Simulation summary

With PBE, we obtain for Ba2EuI4Cl2 (C2/c) a maximum local magnetic moment of 6.85 Bohr magnetons, a saturation magnetisation μ_0M_s of 0.17 T and an energy advantage of parallel spin alignment over the best alternative arrangement of 0.0 meV per magnetic atom.

Calculations on TlFeBr2F (I4/mmm, #139) with r²SCAN yield a maximum local magnetic moment of 3.34 Bohr magnetons, a saturation magnetisation μ_0M_s of 0.00 T and an energy advantage of parallel spin alignment over the best alternative arrangement of -4 meV per magnetic atom.